DFT results

formula & space group & system & theory & result \\
\hline
monoclinic As2 Cd2 P1 Sb1 Si2 & C2, #5 & +2% uniaxial strain along [010] & mBEEF & energy relative to the unstrained cell 2.006 meV/atom; uniaxial stress, positive in tension 1.395 GPa \\
tetragonal barium molybdate & - & +1.5% biaxial strain in the (001) plane, other dimensions held & vdW-DF3-opt1 & energy relative to the unstrained cell 3.228 meV/atom; mean in-plane stress, positive in tension 2.228 GPa \\
GaAl3N4 & P-4m2 & -1% biaxial strain in the (100) plane & DFT-PBEsol & energy relative to the unstrained cell 3.043 meV/atom; mean in-plane stress, positive in tension -4.464 GPa \\
cristobalite-type AlPO4 & I-4 & +1.5% uniaxial strain along [100] & PET-MAD-S 1.6 (machine-learned potential) & energy relative to the unstrained cell 0.687 meV/atom; uniaxial stress, positive in tension 0.922 GPa \\
orthorhombic sodium indium gallium hydride Na2InGaH4 & Amm2, #38 & +2.4% uniaxial strain along [001], other dimensions held & optB88-vdW & energy relative to the unstrained cell 0.910 meV/atom; uniaxial stress, positive in tension 0.924 GPa \\
bct silicon & I4/mmm, #139 & +0.75% uniaxial strain along [001] & DFT-r2SCAN & energy relative to the unstrained cell 0.671 meV/atom; uniaxial stress, positive in tension 1.349 GPa \\
tetragonal intermetallic Pt3Pd & I4/mmm, #139 & +3% biaxial strain in the (001) plane & EAM (force field) & energy relative to the unstrained cell 15.93 meV/atom; mean in-plane stress, positive in tension 5.077 GPa \\
TaAs & I41md & +4.5% shear strain between [001] and [110] & DFT-HSE06 & energy relative to the unstrained cell 9.788 meV/atom; shear stress 4.363 GPa \\